thermal-mode ALD of WSi$_2$, step 1 W(CH$_3$)$_6$, step 2 SiH$_2$Cl$_2$, on the Si-terminated tetragonal WSi$_2$(112) growth surface, doses: 10 Pa for 2 s then 100 Pa for 10 s, with 5 s purges
functional: a mean-field microkinetic model on optB88-vdW//rev-vdW-DF2 (worse than guessing on published processes)
remark: this model missed its lab check; growth from the precursor alone may be false; the model has no sink for the precursor's carbon, so any that stays limits growth; some by-products' volatility is assumed; saturation is unsure, as dense layers rebuild the surface; self-limited growth, off the film's composition, with solid C favoured; the precursor alone deposits more if its residues can form a compound
net growth per cycle (GPC) of Si at 400 °C: 0.14 atoms/nm²
net growth per cycle (GPC) of W at 400 °C: 0.90 atoms/nm²

AB-type thermal ALD process (A = TiBr$_4$, B = Si$_3$H$_8$) for TiSi$_2$ on Si-terminated TiSi$_2$(111) in the C54 structure, doses: 10 Pa for 2 s then 100 Pa for 10 s, with 5 s purges
functional: a mean-field microkinetic model on RPBE//rev-vdW-DF2 (worse than guessing on published processes)
remark: this model missed its lab check; saturation is unsure, as dense layers rebuild the surface; no growth of TiSi2; that may be false, as this functional puts deposition too far uphill; not yet steady
net growth per cycle (GPC) of Si at 400 °C: 0.046 atoms/nm²
net growth per cycle (GPC) of Ti at 400 °C: 0.00 atoms/nm²